Calculated properties

Crystal; Space group; System; Functional; Result
Pt2AuTe3; P-3m1; (0001) face, film 15.3 angstroms in thickness; DFT (r2SCAN); electron work function 4.9 eV
Al7P4SbAs2; P1; -; PET-MAD-S 1.6 (machine-learned potential); V/N 22 Å3/atom
SnSi3C; R3m; neutral point defect V_{Si} (site 1 of 6), cell size N_atoms = 40; HSE03; density of states within about 0.4 eV of the Fermi energy 0.133 states/eV per atom
YCoF5; C2/c; -; SOGGA11; theoretical E_gap (HOMO-LUMO) 0.281 eV